DFT results

nickel [Fm-3m], atomic oxygen adsorbed on the (111) surface, unreconstructed vicinal (557) surface with A-type steps (close-packed, square microfacet), terrace width 12.0 Å, one O per 7.3 Å of step length, O in the hcp hollow site at the terrace center, bound to 3 terrace Ni atoms; RPBE on rescaled PBEsol geometries; magnetic moment of O 0.2 μB